Computed values

InGaZnO4 (R3m) with W on 25% of the Ga sites (3.1×10²¹ cm⁻³) (crystal with Ga and Zn in separate layers, periodic array of neutral dopants, at the undoped r2SCAN lattice, site symmetry m, no spin-orbit coupling) was studied in LAK on r2SCAN geometries (remark: not checked against measurements), where its theoretical forbidden energy gap of the dopant-free host equals 1.981 eV.